Simulation summary

crystal & symmetry & system & method & remark & directionally averaged hole effective mass (harmonic mean) [m₀] \\
\hline
Sn2S3Se & - & two-dimensional crystal & r2SCAN & - & 0.480 \\
zinc metavanadate & C2, #5 & +0.75% equibiaxial strain in (001) & r2SCAN & - & 2.424 \\
MgZnAl4O8 & F-43m & - & PBEsol & doubtful & 1.076 \\
magnesium metagermanate & R32, #155 & - & PBEsol & doubtful & 2.586 \\
Hf2Zr3O10 & R-3m & at 2.5 GPa & PBE & - & 0.727 \\
Cd4SeTe3 & P3m1, #156 & - & r2SCAN & - & 0.238 \\
Sr2MgWO6 & I4/m & -3% biaxial strain in the (001) plane, other dimensions held & revPBE+SOC & doubtful & 2.222 \\
Y2ZrN2S2 & P-6m2 & - & revPBE & - & 0.270 \\